Crystal & Case & Method & Remark & Result \\
\hline
Si3N4(0001) (β phase, NH2: 6.0 nm⁻², NH: 6.0 nm⁻²) & surface N atom (bonded to H and Si, and to Zr of the adsorbate; accepting an H bond from N, donating an H bond to N; 0.1 Å above the adsorbate-free surface's top heavy atom) beside the adsorbed product of the step N-H* + Zr(NEtMe)4 → N-Zr(NEtMe)3* + HNEtMe, coverage 0.67 per nm² & PBEsol ΔSCF on r2SCAN+rVV10 geometries & its lab check passed, but had no case like this; the product may have lower forms & N 1s binding energy (referenced to the vacuum level of the adsorbate-free surface, calibrated to one measured line) 400.32 eV; N 1s binding energy shift relative to the substrate peak -0.24 eV \\
(101) surface of α-cristobalite SiO2 bearing 2.4 trimethylsiloxy and 2.4 OH groups per square nanometer & N atom (in a molecule with no bond to the surface; bonded to H, N and C; donating an H bond to O) of intact adsorbed benzotriazole, coverage 0.61 per nm² & PBEsol ΔSCF on r2SCAN+rVV10 geometries & its lab check passed, but had no case like this; one of several forms of this termination & N 1s binding energy (referenced to the vacuum level of the adsorbate-free surface, calibrated to one measured line) 406.01 eV \\